| crystal | case | functional | remark | result |
|---|---|---|---|---|
| amorphous InGaZnO4 of low density (4.75 g/cm³) | In atom (neighbours O at 2.10, 2.11, 2.15, 2.19 and 2.22 Å; nearest metal Ga at 3.01 Å; 7.28 Å from the defect) at an O vacancy holding one H (charge 0; as H on metal; the missing O was bonded to 1 Ga and 3 Zn; nearest metals Ga at 1.6 Å, Zn at 1.8 Å, Zn at 2.2 Å, Zn at 3.7 Å and Zn at 3.8 Å) | r²SCAN | a learned potential made the glass; this form is never the stable one in HSE06 | net s spin on the atom (in its PAW sphere) 0.003 electrons; net p spin on the atom (in its PAW sphere) 0.001 electrons; net d spin on the atom (in its PAW sphere) 0.000 electrons |
| amorphous-phase Ga2O3 | Ga atom (neighbours O at 1.88, 1.90, 1.95 and 2.08 Å; H at 1.59 Å; nearest metal Ga at 2.94 Å; 1.59 Å from the defect) at an O vacancy holding one H (charge 0; as H on metal; the missing O was bonded to 3 Ga; nearest metals Ga at 1.7 Å, Ga at 1.9 Å, Ga at 2.1 Å, Ga at 2.8 Å and Ga at 3.1 Å) | HSE06 on r2SCAN geometries | a learned potential made the glass; this form is never the stable one in HSE06 | net s spin on the atom (in its PAW sphere) 0.008 electrons; net p spin on the atom (in its PAW sphere) 0.008 electrons; net d spin on the atom (in its PAW sphere) 0.002 electrons |
| non-crystalline In–Ga–Zn oxide with [In]:[Ga]:[Zn] = 1:2:1 | In atom (neighbours O at 2.07, 2.11, 2.21, 2.23 and 2.28 Å; nearest metal Ga at 2.98 Å; 3.61 Å from the defect) at an O vacancy holding one H (charge 0; as H on metal; the missing O was bonded to 1 In and 2 Ga; nearest metals Ga at 1.9 Å, In at 2.6 Å, Ga at 2.7 Å, In at 3.0 Å and In at 3.6 Å) | r²SCAN | a learned potential made the glass; this form is never the stable one in HSE06 | net s spin on the atom (in its PAW sphere) 0.001 electrons; net p spin on the atom (in its PAW sphere) 0.000 electrons; net d spin on the atom (in its PAW sphere) 0.001 electrons |
| non-crystalline In–Ga–Zn oxide with [In]:[Ga]:[Zn] = 2:1:1 | O atom (neighbours Zn at 1.97 Å (which has 4 O), In at 2.15 Å (4 O), In at 2.16 Å (5 O), In at 2.44 Å (6 O); 2.57 Å from the defect) at interstitial H (charge 0; as H on metal; nearest metals Zn at 1.8 Å, Zn at 1.9 Å, In at 2.0 Å, Zn at 2.4 Å and Ga at 3.2 Å) | LAK on r2SCAN geometries | a learned potential made the glass; this form is never the stable one in HSE06 | net s spin on the atom (in its PAW sphere) 0.003 electrons; net p spin on the atom (in its PAW sphere) 0.080 electrons |
| non-crystalline In–Ga–Zn oxide with [In]:[Ga]:[Zn] = 1:1:4 | In atom (neighbours O at 2.12, 2.15, 2.17, 2.20 and 2.25 Å; nearest metal Ga at 3.00 Å; 2.13 Å from the defect) at an O vacancy (charge +1; the missing O was bonded to 1 In, 1 Ga and 1 Zn; nearest metals Ga at 1.7 Å, In at 2.1 Å, Zn at 2.4 Å, In at 3.5 Å and In at 3.5 Å) | LAK on r2SCAN geometries | a learned potential made the glass; it may ionize in a larger cell; this form is never the stable one in HSE06 | net s spin on the atom (in its PAW sphere) 0.019 electrons; net p spin on the atom (in its PAW sphere) 0.015 electrons; net d spin on the atom (in its PAW sphere) 0.005 electrons |
| non-crystalline In–Ga–Zn oxide with [In]:[Ga]:[Zn] = 2:2:1 | Zn atom (neighbours O at 1.94, 2.00, 2.03, 2.07 and 2.12 Å; nearest metal Ga at 2.72 Å; 3.64 Å from the defect) at interstitial H (charge 0; as H on metal; nearest metals Zn at 1.7 Å, Ga at 1.9 Å, In at 2.9 Å, Ga at 3.1 Å and In at 3.1 Å) | r²SCAN | a learned potential made the glass; the structure isn't a minimum in HSE06; this form is never the stable one in HSE06 | net s spin on the atom (in its PAW sphere) -0.001 electrons; net p spin on the atom (in its PAW sphere) -0.001 electrons; net d spin on the atom (in its PAW sphere) 0.013 electrons |
| non-crystalline In–Ga–Zn oxide with [In]:[Ga]:[Zn] = 2:3:1 | O atom (neighbours Ga at 1.88 Å (which has 4 O), In at 2.08 Å (6 O), In at 2.16 Å (5 O); 3.24 Å from the defect) at an O vacancy holding two H (charge +1; as H2; the missing O was bonded to 1 In, 2 Ga and 1 Zn; nearest metals Ga at 2.1 Å, Ga at 2.3 Å, In at 2.4 Å, Zn at 2.8 Å and Ga at 3.4 Å) | r²SCAN | a learned potential made the glass; this form is never the stable one in HSE06 | net s spin on the atom (in its PAW sphere) 0.011 electrons; net p spin on the atom (in its PAW sphere) 0.042 electrons |
| non-crystalline In–Ga–Zn oxide with [In]:[Ga]:[Zn] = 1:1:2 | O atom (neighbours Zn at 1.96 Å (which has 3 O), Zn at 2.02 Å (4 O), In at 2.19 Å (6 O), Ga at 2.23 Å (6 O), In at 2.37 Å (4 O); 3.15 Å from the defect) at an O vacancy holding one H (charge 0; as H on metal; the missing O was bonded to 2 Ga and 1 Zn; nearest metals In at 1.9 Å, Zn at 2.2 Å, Ga at 2.7 Å, In at 3.0 Å and Ga at 3.1 Å) | HSE06 on r2SCAN geometries | a learned potential made the glass; it may ionize in a larger cell; this form is never the stable one in HSE06 | net s spin on the atom (in its PAW sphere) 0.012 electrons; net p spin on the atom (in its PAW sphere) 0.091 electrons |
| amorphous In-Zn-O with In:Zn = 1:2 | O atom (neighbours Zn at 1.89 Å (which has 4 O), In at 2.04 Å (5 O), In at 2.17 Å (5 O); 2.78 Å from the defect) at an O vacancy (charge +1; the missing O was bonded to 3 In and 2 Zn; nearest metals Zn at 1.8 Å, In at 2.2 Å, In at 2.4 Å, Zn at 2.5 Å and In at 2.7 Å) | HSE06 on r2SCAN geometries | a learned potential made the glass; it may ionize in a larger cell; this form is never the stable one in HSE06 | net s spin on the atom (in its PAW sphere) 0.003 electrons; net p spin on the atom (in its PAW sphere) 0.034 electrons |
| amorphous In-Ga-O with In:Ga = 1:5 | Ga atom (neighbours O at 1.78, 1.84 and 1.87 Å; nearest metal In at 2.67 Å; 2.27 Å from the defect) at an O vacancy holding one H (charge 0; as H on metal; the missing O was bonded to 1 In and 2 Ga; nearest metals In at 1.9 Å, Ga at 2.0 Å, Ga at 2.3 Å, Ga at 3.2 Å and Ga at 3.6 Å) | LAK on r2SCAN geometries | a learned potential made the glass; this form is never the stable one in HSE06 | net s spin on the atom (in its PAW sphere) 0.064 electrons; net p spin on the atom (in its PAW sphere) 0.096 electrons; net d spin on the atom (in its PAW sphere) 0.012 electrons |
| amorphous Ga-Zn-O with Ga:Zn = 1:2 | O atom (neighbours Ga at 1.85 Å (which has 3 O), Ga at 1.88 Å (4 O), Zn at 2.01 Å (4 O); 2.07 Å from the defect) at an O vacancy (charge +1; the missing O was bonded to 1 Ga and 3 Zn; nearest metals Ga at 1.6 Å, Zn at 2.3 Å, Zn at 2.4 Å, Zn at 2.5 Å and Ga at 3.5 Å) | LAK on r2SCAN geometries | a learned potential made the glass; this form is never the stable one in HSE06 | net s spin on the atom (in its PAW sphere) 0.003 electrons; net p spin on the atom (in its PAW sphere) 0.047 electrons |
| non-crystalline In–Ga–Zn oxide with [In]:[Ga]:[Zn] = 5:1:6 | In atom (neighbours O at 2.05, 2.07, 2.14 and 2.53 Å; nearest metal Ga at 2.83 Å; 1.96 Å from the defect) with the most spin in its sphere at an O vacancy (charge +1; the missing O was bonded to 2 In and 1 Ga; nearest metals Ga at 1.6 Å, In at 2.0 Å, Zn at 3.2 Å, Zn at 3.3 Å and In at 3.3 Å) | LAK on r2SCAN geometries | a learned potential made the glass; this form is never the stable one in HSE06 | net s spin on the atom (in its PAW sphere) 0.051 electrons; net p spin on the atom (in its PAW sphere) 0.089 electrons; net d spin on the atom (in its PAW sphere) 0.009 electrons |
| amorphous In-Zn oxide (In:Zn = 1:5) | O atom (neighbours Zn at 1.96 Å (which has 3 O), Zn at 2.00 Å (3 O), Zn at 2.08 Å (4 O), In at 2.46 Å (6 O), In at 2.63 Å (6 O); 2.84 Å from the defect) with the most spin in its sphere at an O vacancy (charge +1; the missing O was bonded to 4 Zn; nearest metals Zn at 1.8 Å, Zn at 1.9 Å, Zn at 2.0 Å, Zn at 2.5 Å and Zn at 3.2 Å) | HSE06 on r2SCAN geometries | a learned potential made the glass; this form is never the stable one in HSE06 | net s spin on the atom (in its PAW sphere) 0.007 electrons; net p spin on the atom (in its PAW sphere) 0.092 electrons |
| non-crystalline In–Ga–Zn oxide with [In]:[Ga]:[Zn] = 1:4:1 | Ga atom (neighbours O at 1.82, 1.84 and 1.85 Å; nearest metal Zn at 3.04 Å; 1.84 Å from the defect) with the most spin in its sphere at an O vacancy (charge +1; the missing O was bonded to 3 Ga; nearest metals Ga at 1.8 Å, Ga at 2.0 Å, Ga at 2.2 Å, Zn at 2.9 Å and Ga at 2.9 Å) | LAK on r2SCAN geometries | a learned potential made the glass; it may ionize in a larger cell; this form is never the stable one in HSE06 | net s spin on the atom (in its PAW sphere) 0.107 electrons; net p spin on the atom (in its PAW sphere) 0.093 electrons; net d spin on the atom (in its PAW sphere) 0.005 electrons |
| non-crystalline In–Ga–Zn oxide with [In]:[Ga]:[Zn] = 1:3:2 | Ga atom (neighbours O at 1.77, 1.79 and 1.82 Å; nearest metal Ga at 3.04 Å; 2.17 Å from the defect) at an O vacancy (charge +1; the missing O was bonded to 2 Ga and 1 Zn; nearest metals Ga at 1.9 Å, Zn at 2.0 Å, Ga at 2.2 Å, Ga at 3.7 Å and Zn at 3.9 Å) | HSE06 on r2SCAN geometries | a learned potential made the glass; this form is never the stable one in HSE06 | net s spin on the atom (in its PAW sphere) 0.005 electrons; net p spin on the atom (in its PAW sphere) 0.015 electrons; net d spin on the atom (in its PAW sphere) 0.008 electrons |
| amorphous In-Ga oxide (In:Ga = 1:2) | O atom (neighbours Ga at 1.82 Å (which has 4 O), Ga at 1.88 Å (4 O), In at 2.15 Å (4 O); 2.83 Å from the defect) at an O vacancy (charge +1; the missing O was bonded to 1 In and 3 Ga; nearest metals Ga at 2.1 Å, In at 2.1 Å, Ga at 2.2 Å, Ga at 2.4 Å and Ga at 3.2 Å) | HSE06 on r2SCAN geometries | a learned potential made the glass; it may ionize in a larger cell; this form is never the stable one in HSE06 | net s spin on the atom (in its PAW sphere) 0.012 electrons; net p spin on the atom (in its PAW sphere) 0.048 electrons |
| amorphous Ga-Zn oxide (Ga:Zn = 1:1) | Zn atom (neighbours O at 1.92, 1.96, 1.98 and 2.01 Å; nearest metal Zn at 2.92 Å; 4.99 Å from the defect) at an O vacancy (charge +1; the missing O was bonded to 2 Ga and 1 Zn; nearest metals Ga at 1.9 Å, Ga at 1.9 Å, Ga at 3.5 Å, Ga at 3.6 Å and Zn at 3.6 Å) | r²SCAN | a learned potential made the glass; the structure isn't a minimum in HSE06; this form is never the stable one in HSE06 | net s spin on the atom (in its PAW sphere) 0.002 electrons; net p spin on the atom (in its PAW sphere) 0.004 electrons; net d spin on the atom (in its PAW sphere) 0.005 electrons |
| amorphous In-Zn-O with In:Zn = 1:3 | In atom (neighbours O at 2.09, 2.13, 2.16, 2.17 and 2.29 Å; nearest metal Zn at 3.00 Å; 2.59 Å from the defect) at an O vacancy (charge +1; the missing O was bonded to 1 In and 3 Zn; nearest metals Zn at 1.8 Å, Zn at 2.0 Å, Zn at 2.4 Å, In at 2.6 Å and Zn at 3.1 Å) | LAK on r2SCAN geometries | a learned potential made the glass; it may ionize in a larger cell; this form is never the stable one in HSE06 | net s spin on the atom (in its PAW sphere) 0.002 electrons; net p spin on the atom (in its PAW sphere) -0.001 electrons; net d spin on the atom (in its PAW sphere) 0.002 electrons |